Calculated properties

(110)-oriented silicon in which every top surface atom carries one F atom, etch step (*Si)(*SiF)2SiF + F2(g) → (*Si)(*SiF)SiF2 + *SiF2 (F2 breaking the Si-Si chain bond), supercell cross-section 1.25 nm² / r²SCAN+rVV10 / Si···F distance in the TS, shorter of the two bonds that form 2.87 angstrom / Si-F bond length at the saddle point, longer of two new bonds 3.74 angstrom / scissile F–F bond length in the transition-state geometry 1.47 angstrom / scissile Si–Si bond length in the transition-state geometry 2.38 angstrom
β-Si₃N₄ (0001) facet functionalized with NH₂ at 6.0/nm² and NH at 6.0/nm², Si atom (in C4H13N2Si; bonded to H and 2 N, and to N of the surface) of the adsorbed product of the step N-SiH2(NHtBu)* + NH2 → N-SiH(NH2)(NHtBu)* + H (earlier: SiH2(NHtBu)2 binds at N-H and loses NHtBu as tBuNH2), θ = 0.67 nm⁻² / r²SCAN on r²SCAN+rVV10 geometries (remark: the product may have lower forms) / ground-state partial charge on Si from Bader analysis 2.99 e / atoms-in-molecules (AIM) charge on Si with the core vacancy present and its charge counted 2.78 e / core-hole-induced increase in the adsorbate's Bader electron count (overestimates CT) 0.33
hexagonal Ru (space group P6₃/mmc), Ti-Cl complex (substitutional Ti and off-center substitutional Cl on two Ru sites), supercell of 96 sites, pair distance 2.30 Å, ideal sites 2.65 Å apart, 2 shared host neighbours, Cl with 2 neighbouring Ru / PBEsol on rescaled r²SCAN geometries (remark: the same calculation in r2SCAN missed its lab check on indium's pairs in Cu and Ag; may include binding to the vacancy beside Cl) / E_b (positive if bound) 0.355 eV
wurtzite AlN, substitutional Li impurity at the Al site complexed with a substitutional Ga impurity at the Al site, charge -1, spin 1/2, about Cs symmetry, nucleus: N with 3 Al at 1.82 to 1.85 Å and 1 Li at 1.95 Å, 3.31 Å from the atom with the most spin, mean of 2 alike / r²SCAN on HSE06 geometries (remark: the sign means little, as η is near 1) / ¹⁴N NQCC -0.51 MHz
interstitial O in the Al₂O₃/Si(001) interface region, 1.9 Å into the Si from interface 2, the lower (001) face of Si against Al2O3, bonded to 2 Si at charge 0, bonded to 2 Si at charge -2, Fermi level at the VBM of Si, against O2 molecules / DFT-r2SCAN (remark: one site in one model; not checked against measurements) / formation energy of the defect with charge q = 0 -3.27 eV
Ni at the coincidence interface of Rh(111) with Ta-terminated WC-type TaN(0001), one solute atom per 1.00 nm², matched at 16:13 surface cells, rotated by 13.9°, TaN strained by 1.5% and 1.5% / DFT-PBEsol (remark: the same calculation in r2SCAN missed its lab check; an idealized interface, with no sites tried inside the TaN; the conductor would break within itself first) / Δ(2γ_int) per solute atom in the Rice-Wang model, solute on the Rh fracture surface (negative = embrittling) 0.21 eV
Ni impurity at a Σ19 [11̄0](331) symmetric tilt GB in fcc Cu, solute on the Cu site 1.1 Å away from the interface plane, boundary area of 1.11 nm² per solute atom / DFT-r2SCAN (remark: this method missed its lab check) / solute binding energy relative to a substitutional site in bulk Cu, negative if bound 0.04 eV
gas-phase abstraction Rh(EtCp)(chd) + H → Rh(cyclo[CH2CHCHCHCHCH])(EtCp) + H2, chd: 1,3-cyclohexadiene / ωB97X-D3(BJ) / entropy of reaction at 298 K and 1 bar 27.9 J/(mol K) / zero-point energy difference (products minus reactants) -8.9 kJ/mol
In/La co-doped zinc-blende AlN (4.17% In and 4.17% La, as fractions of cation sites), zero stress, one Al₄₄In₂La₂N₄₈ special quasirandom structure (SQS) / DFT (LDA) (remark: not checked against measurements) / energy difference from the wurtzite phase, E − E_wurtzite 38.6 meV per formula unit
wurtzite BeO (space group P6₃mc), substitutional Li impurity at the Be site, net magnetization 2 μB (q = +1), 1 μB (q = 0) / HISS (remark: this method missed its lab check) / (+/0) charge transition level above the VBM 0.59 eV / (+/0) charge transition level below the CBM 10.26 eV
gaseous SbHMe, name: hydrido(methyl)antimony / binary-encounter-Bethe (BEB) theory on G0W0 levels//ωB97X-D3(BJ) (remark: not checked against measurements) / total cross section for ionization by electron impact at 10 eV 0.396 Å² / total cross section for ionization by electron impact at 12 eV 1.21 Å² / total cross section for ionization by electron impact at 15 eV 2.57 Å² / total cross section for ionization by electron impact at 20 eV 4.77 Å² / total cross section for ionization by electron impact at 30 eV 7.41 Å² / total cross section for ionization by electron impact at 50 eV 8.88 Å²
H₂O₂ decomposition (H₂O₂* → 2 OH*) on Mo(110) predosed with 2.3 EtCp per nm², cell cross-section 1.75 nm^2 / r²SCAN+rVV10//rev-vdW-DF2 (remark: the same calculation in rev-vdW-DF2 missed its lab check on clean surfaces' barriers; no saddle, as the path falls straight to the products; the top lies below the separated reactants or products) / peak energy of the proposed pathway relative to the adsorbed products at infinite separation 5.68 eV
formation of IrH₂(CH₂CHCH₂)(CO)₃ from Ir(CH₂CHCH₂)(CO)₃ and H₂ by gas-phase oxidative addition / r²SCAN-D4//ωB97X-D3(BJ) (remark: the same calculation in ωB97M-V missed its lab check on transition metals' reaction enthalpies) / enthalpy change of the reaction at 298 K -5.8 kJ/mol
H-covered Ge(001)-2×1, reaction Si3H8(g) + H* → SiH3* + Si2H6(g) (exchange with a surface group; the two bonds swap partners) at a surface Sn atom next to Ge, periodic surface cell, 2.56 nm² / ωB97M-V//r²SCAN+rVV10 with a CCSD(T) cluster correction (remark: not checked against measurements) / reactant adsorption energy (negative if bound) -0.59 eV / energy change on going from the separated reactants to the separated products -0.46 eV / reaction energy to the adsorbed product state, referenced to the separated reactants, before desorption -0.85 eV / energy of desorption of the gaseous product 0.39 eV
single-electron reduction of the [WO₂F₂(OH)(H₂O)]⁻ anion to the [WOF₂(OH)₃]²⁻ dianion in aqueous solution / ωB97M-V/SMD//B3LYP-D4 with 12 explicit outer waters (remark: the method's mean absolute error on like measurements is 0.19 V) / standard half-cell reduction potential versus SHE -0.70 V
Si–Br bond scission by OH⁻(aq) in the Si(SiH₃)₃–Br cluster representing a halogen-etched Si surface, etchant 1 mol dm⁻³, 1 additional explicit solvent water, direct route with no adduct / LC-ωPBE-D3(BJ)/SMD//B3LYP-D4 (remark: this method missed its lab check; the change with temperature is unreliable; rough, as its top isn't a saddle; with so few waters the barrier may be far off) / lg(k/s⁻¹) per bond from Eyring theory at 80 °C and c(etchant) = 1 mol/L 6.9
N(CH₃)₂* → CH₃NCH₂* + H* on Al/Cu-terminated η2-CuAl(001) (axes b < c < a) / harmonic transition-state theory on r²SCAN+rVV10//rev-vdW-DF2 (remark: the same calculation in rev-vdW-DF2 missed its lab check on barriers; the barrier may be too low, as DFT didn't follow the whole path) / base-10 logarithm of the forward reaction rate constant in s⁻¹ at 200 °C 5.6 / base-10 logarithm of the forward reaction rate constant in s⁻¹ at 300 °C 6.9 / base-10 logarithm of the forward reaction rate constant in s⁻¹ at 400 °C 7.9 / log10 of the backward rate constant in site⁻¹ s⁻¹ at 300 °C and unit coverages 8.2
zinc-blende GaSb (space group F4̄3m), substitutional Br impurity at the Sb site / r²SCAN+rVV10 with HSE06 band edges (remark: a further charge may be stable) / maximum stable charge state, q_max 2 e / lowest stable net charge 0.00 e
isolated neutral Re–Ir atom pair, lowest state found, V(r)/(Z_1Z_2e²/4πε_0r) / scalar-relativistic r²SCAN (remark: not checked against measurements; lacks spin-orbit coupling, which matters here) / screening function φ(1.1 Å) 0.00233 / screening function φ(1.2 Å) 0.00153 / screening function φ(1.3 Å) 0.000979 / screening function φ(1.4 Å) 0.000603 / screening function φ(1.5 Å) 0.000348 / screening function φ(1.6 Å) 0.000177
zinc-blende SiGe (space group F-43m), P on Ge's site next to P on Si's site, an ordered alloy, charge +1, spin 1/2, about C3v symmetry, nucleus: Ge with 4 Si at 2.40 Å, 5.98 Å from the atom with the most spin, mean of 3 alike / r²SCAN on HSE06 geometries / integrated spin magnetization in the atom's Voronoi volume 0.012 electrons
a single Pb adatom on bare tetragonal W2N(001), of the β-Mo2N type / transition-state theory on rev-vdW-DF2 (remark: the same calculation in r2SCAN+rVV10 missed its lab check on barriers; the surface is metastable, as it has a lower form) / hopping rate per path in the easiest direction at 25 °C 7.6e-05 s⁻¹ / hopping rate per path in the easiest direction at 100 °C 0.16 s⁻¹ / hopping rate per path in the easiest direction at 250 °C 940 s⁻¹ / hopping rate per path in the easiest direction at 400 °C 120000 s⁻¹
hexagonal Ta₅N₆ (space group P6₃/mcm), Be interstitial / optB86b-vdW on r²SCAN geometries (remark: not checked against measurements) / heat of solution of Be from bulk beryllium 0.91 eV
gaseous InMe2(NMe2), name: (dimethylamido)dimethylindium / binary-encounter-Bethe (BEB) theory on G0W0 levels//ωB97X-D3(BJ) (remark: not checked against measurements) / total cross section for ionization by electron impact at 50 eV 19.2 Å² / total cross section for ionization by electron impact at 70 eV 20.3 Å² / total cross section for ionization by electron impact at 100 eV 19.7 Å² / total cross section for ionization by electron impact at 200 eV 15.7 Å² / total cross section for ionization by electron impact at 500 eV 9.31 Å² / total cross section for ionization by electron impact at 1000 eV 5.68 Å²
an O vacancy near the interface of amorphous ZrO2 on amorphous SiO2, 0.6 Å into the amorphous ZrO2 from interface 2, at a site bonded to 1 Si + 2 Zr / DFT-HSE06 (remark: one site in one model; includes a wider rearrangement of the stack; not converged with the cell's size; this method missed its lab check) / effective electron correlation energy, U_eff, of the defect in charge state -1 0.19 eV
planar-constrained hexagonal h-AlN with 16.7% of the cations replaced by Ca and 16.7% by Hf, pinned to the wurtzite polymorph's (0001) surface mesh, biaxial in-plane strain of 0%, cation disorder from a single Al₃₂Ca₈Hf₈N₄₈ SQS / DFT (LDA) (remark: not checked against measurements) / energy referenced to the wurtzite film 270.9 meV per formula unit
diamond-cubic Ge (space group Fd-3m), In on Ge's site next to N on Ge's site, at the measured lattice, charge -1, spin 1/2, about C3v symmetry, nucleus: Ge with 4 Ge at 2.45 to 2.46 Å, 8.27 Å from the atom with the most spin, mean of 6 alike / PBEsol on HSE06 geometries (remark: the cell is far too small for this state; sensitive to the k-mesh) / integrated spin magnetization in the atom's Voronoi volume 0.009 electrons
a shorted capacitor of polar (Pca21) Hf0.5Zr0.5O2 (001) between RuAl(110) electrodes, 8 cation planes thick, ordered alloy, CsCl-type RuAl strained to fit the film, abrupt single-domain model, polarization counted from cubic fluorite, with 1 O added for each outermost cation at its top interface, polarized away from the top interface, planes counted from the interface that the polarization points away from / r²SCAN+rVV10 (remark: not checked against measurements; an electrode reconstructed) / local cation–anion polar displacement normal to the interface at cation plane 1 0.29 angstrom / local cation–anion polar displacement normal to the interface at cation plane 2 0.27 angstrom / local cation–anion polar displacement normal to the interface at cation plane 3 0.29 angstrom / local cation–anion polar displacement normal to the interface at cation plane 4 0.29 angstrom / local cation–anion polar displacement normal to the interface at cation plane 5 0.29 angstrom / local cation–anion polar displacement normal to the interface at cation plane 6 0.29 angstrom
BPSG dielectric containing three boron and two phosphorus atoms per 14 silicon atoms (represented by Si₂₈B₆P₄O₇₅), reaction Si-O + CH3OH → Si-OCH3 + H-O of one molecule with one Si-O bond, for cleavage of one 1.64 Å bond chosen for its low final-state energy, with attack on Si bound to 4 O and the leaving-group O joining 1 P and 1 Si at 137° / rev-vdW-DF2 on r²SCAN+rVV10 geometries (remark: the same calculation in r2SCAN+rVV10 missed its lab check on reaction energies; the glass is a bond-switching model) / energy change on reaction, starting from the free gas and the gas-free glass (negative when favoured) -0.58 eV
α-cristobalite SiO2(101) with 4.9 single silanols per nm², N atom (in ClH3NSi; bonded to 2 H and Si; accepting an H bond from O, donating an H bond to O) of the adsorbed product of the step O-SiHCl2* + NH3 → O-SiHCl(NH2)* + HCl (earlier: SiHCl3 binds at O-H and loses Cl as HCl), coverage 0.61 per nm² / PBEsol ΔSCF on r²SCAN+rVV10 geometries (remark: its lab check passed, but had no case like this; the product may have lower forms) / BE(N 1s) relative to E_vac of the surface prior to adsorption (single-line experimental calibration) 404.99 eV
α-Al₂O₃(0001) with mixed termination after chlorination, 5.1 terminal Cl and 5.1 bridging OH per square nanometre, Ti atom (in C9H21O3Ti; bonded to 3 O, and to 3 O of the surface) of the adsorbed product of the step O-H* + Ti(OiPr)4 → O-Ti(OiPr)3* + iPrOH, θ = 0.73 nm⁻² / r²SCAN on r²SCAN+rVV10 geometries (remark: the product may have lower forms; less sure, as electrons probably drifted into a level that the hole pulls down) / atoms-in-molecules (AIM) charge on Ti with the core vacancy present and its charge counted 1.99 e / core-hole-induced increase in the adsorbate's Bader electron count (overestimates CT) 0.53
vitreous Hf₂Si₂O₅N₂, one H2 molecule, at rest in the deepest energy well of a single cell, centered 2.58 Å from the closest atom of the undisturbed matrix, with a closest contact of 2.39 Å between H and O / r²SCAN+rVV10 (remark: a learned potential made the glass) / maximum guest harmonic frequency in the frozen-host approximation 4380 cm-1 / 2nd highest guest harmonic frequency in the frozen-host approximation 500 cm-1 / 3rd highest harmonic frequency of the guest (host atoms fixed) 380 cm-1 / harmonic vibrational frequency of the guest's 4th highest mode with the glass atoms frozen 300 cm-1 / harmonic vibrational frequency of the guest's 5th highest mode with the glass atoms frozen 200 cm-1
amorphous oxide with a metal composition of In:Ga:Zn = 2:1:1, In atom (bonded to 5 O; 2.61 Å from the defect) at an O vacancy with one H 2.6 Å away (charge -1; as H on metal; the missing O was bonded to 3 In; the metals nearest to the vacant site are In at 1.7 Å, In at 1.8 Å, In at 2.3 Å, In at 3.1 Å and Ga at 3.4 Å) / HSE06 on r²SCAN geometries (remark: such values missed their lab check, which had only other elements; a learned potential made the glass; it may ionize in a larger cell; metals trap two of the electrons, and in HSE06 such forms are almost never as stable as charge +1) / ¹¹⁵In quadrupolar coupling constant C_Q -257 MHz